First-principles data

We ran r²SCAN on Mg at the Ru(0001)/N-terminated wurtzite AlN(000-1) coincidence interface (most stable site, one solute atom per 0.76 nm², matched at 4:3 surface cells, rotated by 30°, AlN strained by 0.5% and 0.5%) (remark: an idealized interface, with no sites tried inside the AlN) and found that its d_min(Mg-N) at the Mg solute is 2.33 Å, its d_min(Mg-Ru) at the Mg solute is 2.64 Å, its d_min(Mg-Al) at the Mg solute is 2.80 Å, its Bader charge of the Mg solute is 1.65 e and its Voronoi volume of the Mg solute is 13.5 Å^3.